{"compound": "Ru(10-15) with adsorbed CH₂CCHCH", "method": "RPBE//rev-vdW-DF2", "remark": "the same calculation in rev-vdW-DF2 missed its lab check", "ΔEf [CH₄(g)/H₂(g) reference] [eV]": 4.46}
{"compound": "F⁻-induced Si-O bond rupture with NH₄⁺ present in the Si(OH)F₂-OSiH₃ cluster model of SiO₂ in aqueous media", "system": "3 further explicit waters, etchant at 1 mol/L, its parts already together, associative path", "method": "ωB97M-V/SMD//B3LYP-D4", "remark": "this method missed its lab check; the vibrations don't confirm a saddle", "relative electronic energy of TS4 (Si–O bond breaking, separated reactants set to zero) [kJ/mol]": -47.3}
{"compound": "the reaction Rh(C2H4)Cl2* → RhCl2* + C2H4* on Al/Rh-terminated RhAl(110)", "method": "rev-vdW-DF2", "remark": "this method puts whole depositions too far uphill", "energy change of the surface reaction, each species adsorbed on its own [eV]": -0.40}
{"compound": "aqueous cleavage of the B-N bond of B(OH)2-NHB(NH2)2 (a cluster model of boron nitride) by HF with H3O⁺", "system": "3 further explicit waters, etchant at 1 mol/L, its parts already together, associative path", "method": "ωB97M-V/SMD//B3LYP-D4", "remark": "this method missed its lab check", "gas-phase electronic term ΔE‡_gas of the Gibbs energy of activation at 25 °C [kJ/mol]": 33.0, "solvation contribution to the Gibbs free energy of activation (implicit solvent, 25 °C) [kJ/mol]": -6.9, "ΔZPE‡ at 25 °C [kJ/mol]": 5.1, "thermal enthalpy term ΔH‡_therm of the Gibbs energy of activation at 25 °C [kJ/mol]": -4.5, "−TΔS contribution to ΔG‡ at 25 °C [kJ/mol]": 12.2}
{"compound": "Cl substituting for Si at the (101) twin boundary in C54 TiSi2", "system": "most stable site, one solute atom per 0.80 nm², with a the shortest axis and c the longest", "method": "r²SCAN", "shortest Cl-Ti distance from the solute [Å]": 2.47, "shortest Cl-Si distance from the solute [Å]": 2.74, "Bader charge of solute Cl [e]": -0.85, "Voronoi volume of the Cl solute [Å3]": 14.6}
{"compound": "pristine TiN(100)", "system": "reaction [C6H5N]H* + WF6 → [C6H5N]WF5* + HF at a full inhibitor layer of aniline (bound by aniline → C6H6N* + ½ H2; 4.5 per nm²), less one molecule per cell,, 1.78 nm² cell", "method": "rev-vdW-DF2//r²SCAN+rVV10", "remark": "not checked against measurements; the top may be a constrained point on the way into the layer", "ΔE‡ relative to the separated reactants [eV]": -0.08}
{"compound": "In9 K1 Ni2", "space_group": "P6/mmm", "system": "r2SCAN structure", "method": "PBEsol + Boltzmann transport with a constant mean free path", "remark": "the same calculation in r2SCAN missed its lab check", "Hall carrier concentration nH at 295 K (from the magnitude of the mean RH) [×10²² cm⁻³]": 6.22, "μH(295 K) per nm of mean free path [cm²/Vs]": 0.454}
{"compound": "the first transition state in the aqueous cleavage of the Si-N bond of Si(NH2)2F-NHSiH3 (a cluster model of silicon nitride) by HF with acetic acid", "system": "3 further explicit waters, etchant at 1 mol/L, its parts already together, associative path; at this point: Si-F forms", "method": "ωB97M-V/SMD//B3LYP-D4", "Wiberg index of the scissile Si–N bond to the leaving group": 0.82, "IAO-derived charge of the silicon center [e]": 1.87, "net atomic charge of the leaving N from IAO population analysis [e]": -1.20, "Si-F WBO (bond being formed)": 0.10}
{"compound": "amorphous HfO2 with 6.7 OH per nm²", "system": "(cyclopentadienyl)tris(dimethylamido)hafnium adsorbed on a full inhibitor layer of hexanethiol (bound by HexSH + OH* → C6H13S* + H2O; 4.2 per nm²), 1.19 nm² cell", "method": "transition-state theory on ωB97M-V//r²SCAN+rVV10", "remark": "not checked against measurements; one patch of a glass that a learned potential made; with estimated vibrations", "log10 k_des (k_des in s⁻¹) for desorption of the intact molecule at 150 °C": 10.8, "log10 k_des (k_des in s⁻¹) for desorption of the intact molecule at 250 °C": 12.4}
{"compound": "beta-trisilicon tetranitride", "space_group": "P6₃/m", "system": "Ti in an interstitial position, charge +1, spin 3/2, about S6 symmetry, nucleus: Si with 4 N at 1.73 to 1.74 Å, 4.53 Å from the atom with the most spin, mean of 6 alike", "method": "r²SCAN on HSE06 geometries", "remark": "the isotropic part lacks core polarization", "isotropic part of the ²⁹Si hyperfine tensor [MHz]": -0.78, "anisotropic ²⁹Si hyperfine constant b (A∥ = a + 2b) [MHz]": 0.14}
{"compound": "gas-phase reaction Ni(dmamp)2 + H2 → NiH(dmamp) + Hdmamp", "system": "dmamp: 1-dimethylamino-2-methyl-2-propoxo", "method": "ωB97M(2)//PBE0-D3(BJ)", "remark": "not checked against measurements; the saddle lies below the separated products; far from the other functionals; a ground state's spin is unsure; the products need a change of spin; oxidative addition wasn't searched", "single-step enthalpy barrier at 298 K from separated reactants [kJ/mol]": 165.3}
{"compound": "two-atom system of uncharged Li and Zn in free space", "system": "lowest electronic state found, relative to the separate atoms", "method": "scalar-relativistic Hartree-Fock", "remark": "not checked against measurements", "interaction energy ΔE_int at 1.3 Å [eV]": 7.828, "interaction energy ΔE_int at 1.4 Å [eV]": 5.972, "interaction energy ΔE_int at 1.5 Å [eV]": 4.601, "interaction energy ΔE_int at 1.6 Å [eV]": 3.573, "interaction energy ΔE_int at 1.8 Å [eV]": 2.224, "interaction energy ΔE_int at 2 Å [eV]": 1.317}
{"compound": "α-cristobalite SiO₂(101) slab bearing 4.9 single silanols (≡Si-OH) per square nanometer of surface", "system": "band of the C-C stretch of CH bonded to two C and Hf (mixed with the bend of CH bonded to two C and Hf; the highest in wavenumber of 3 such; 2 modes per cell) at the reacting site after the step O-H* + Hf(MeCp)2Me(OMe) → O-Hf(MeCp)2(OMe)* + CH4, 1.6 nm² cell", "method": "GGA-PBEsol", "remark": "such values missed their lab check in r2SCAN+rVV10; the product may have lower forms", "harmonic band position averaged over modes with intensities as weights [cm-1]": 1499}
{"compound": "the aqueous equilibrium [TaO(OH)3(H2O)2] + C6H6O ⇌ [Ta(C6H5O)(OH)4(H2O)] + H2O", "system": "ligand, in any protonation state: phenolate", "method": "LC-ωPBE-D3(BJ)/SMD//B3LYP-D4 with no outer waters", "remark": "not checked against measurements, and ωB97M-V/SMD's mean absolute error on binding constants is 8.1 log units", "decadic logarithm of Keq at 25 °C": 3.0}
{"compound": "the product complex of the gas-phase ligand exchange RuF5 + Si2H6 → RuHF4 + SiH3SiH2F", "system": "quartet", "method": "ωB97M-V//ωB97X-D3(BJ)", "remark": "not checked against measurements", "enthalpy minus the summed enthalpies of the isolated reactants, all at 298 K [kJ/mol]": -231.3}
{"compound": "the reaction Ir(acac)3* → Ir(CH3C(O)CC(CH3)O)(acac)2* + H* on Ir(111) precovered with 3.7 NH per nm²", "system": "1.61 nm² cell, acac: acetylacetonate", "method": "r²SCAN+rVV10//rev-vdW-DF2", "remark": "the same calculation in rev-vdW-DF2 missed its lab check on clean surfaces' barriers; the layer rearranges into a higher form than its reference, and a lower one may exist; the search may have missed a lower arrangement of the layer", "forward activation barrier from the adsorbed reactant [eV]": 0.03}
{"compound": "Zr_W in free-standing monolayer 2H-WSe₂", "method": "HSE", "remark": "such values missed their lab check", "(-1/-2) thermodynamic transition level above the valence band edge [eV]": 1.55, "(-1/-2) thermodynamic transition level below the conduction band edge [eV]": 0.52, "CTL (-1/-2) w.r.t. vacuum [eV]": -3.92}
{"compound": "wurtzite beryllium monoxide", "method": "HSE", "on-site spring constant k_min of beryllium in the most compliant direction [eV/Å²]": 16.7, "middle eigenvalue of the on-site force-constant matrix of Be [eV/Å²]": 17.8, "on-site IFC of Be (stiffest axis) [eV/Å²]": 17.8}
{"compound": "amorphous TiO₂ with 4.1 OH per 100 Å² of surface", "system": "reaction [C6H6N]* + Ru(tmm)(CO)3 → [C6H6N]Ru(tmm)(CO)2* + CO (Ru(tmm)(CO)3 = tricarbonyl(trimethylenemethane)ruthenium) at a full inhibitor layer of aniline (bound by aniline + OH* → C6H6N* + H2O; 2.7 per nm²), 1.46 nm² cell, gas at 10 Pa", "method": "transition-state theory on optB88-vdW//r²SCAN+rVV10", "remark": "not checked against measurements; an unconfirmed saddle; one patch of a glass that a learned potential made; the separated products may be too high; with estimated vibrations", "log10 of net reaction events per site per second at 150 °C, disregarding competing reactions": -10.3, "log10 of net reaction events per site per second at 250 °C, disregarding competing reactions": -8.6, "log10 of net reaction events per site per second at 350 °C, disregarding competing reactions": -7.4}
{"compound": "one Mo atom on a free-standing trigonal-prismatic (1H) MoS₂ monolayer lacking one S atom in the upper face and the S atom directly beneath it", "method": "HSE06+rVV10 on r²SCAN+rVV10 geometries", "remark": "not checked against measurements; assumes that the spin changes freely", "cross-layer diffusion barrier starting at the landing site [eV]": 2.62}
{"compound": "atomic Cl adlayer on Rh(111)", "system": "1.01 nm² cell", "method": "rev-vdW-DF2", "work function at an adsorbate density of 1.0 nm⁻² [eV]": 5.37, "mean Bader partial charge summed over each adsorbate, at 1.0 adsorbates per square nanometer [e]": -0.36, "work function at an adsorbate density of 3.0 nm⁻² [eV]": 5.26, "mean Bader partial charge summed over each adsorbate, at 3.0 adsorbates per square nanometer [e]": -0.37, "work function at an adsorbate density of 4.0 nm⁻² [eV]": 5.21, "mean Bader partial charge summed over each adsorbate, at 4.0 adsorbates per square nanometer [e]": -0.37}
{"compound": "Si-for-Ni substitution at the Σ7 [-111] (321) symmetrical tilt GB of NiAl (CsCl prototype)", "system": "1.09 solute atoms per nm²", "method": "RPBE", "remark": "not checked against measurements", "E_seg at the most stable site vs. the same site type in bulk NiAl (negative if bound) [eV]": -1.20}
{"compound": "gas-phase reaction Si(CH3)3(N(CH3)2) + Si(OCH3)(OSiH3)3 → Si(CH3)3(OSi(OSiH3)3) + N(CH3)3", "system": "second reactant: a molecular model of a methoxy group; surface modeled: silica", "method": "r²SCAN-D4//ωB97X-D3(BJ)", "remark": "not checked against measurements", "heat of reaction ΔH at 298 K [kJ/mol]": -117.5}
{"compound": "two-atom system of uncharged Cl and Mn in free space", "system": "lowest electronic state found, spin-unrestricted", "method": "scalar-relativistic r²SCAN", "net number of unpaired spins at a separation of 1.1 Å": 4, "net number of unpaired spins at a separation of 1.2 Å": 4, "net number of unpaired spins at a separation of 1.3 Å": 4, "net number of unpaired spins at a separation of 1.4 Å": 4, "net number of unpaired spins at a separation of 1.5 Å": 4, "net number of unpaired spins at a separation of 1.6 Å": 4}